When an O atom (bonded to 1 In, 2 Ga and 1 Zn; 2.81 Å from the defect) at interstitial H (charge -1; as H on metal; nearest metals In at 1.8 Å, Zn at 2.1 Å, Ga at 2.7 Å, Zn at 3.1 Å and Ga at 3.5 Å) in amorphous InGaZnO_x (In/Ga/Zn molar ratio 3/2/1) is calculated with LAK on r2SCAN geometries (remark: such values missed their lab check; a learned potential made the glass; usually not the lowest form at this charge), the nuclear quadrupole coupling constant C_Q of ¹⁷O is -2.88 MHz.
We ran r2SCAN with semicore states on an O atom (bonded to 3 In at 2.10 to 2.12 Å) in amorphous indium-gallium oxide (1:1 In:Ga) (defect-free, melt-quenched sample 5) (remark: such values missed their lab check; a learned potential made the glass) and found that its nuclear quadrupole coupling constant C_Q of ¹⁷O is 4.68 MHz.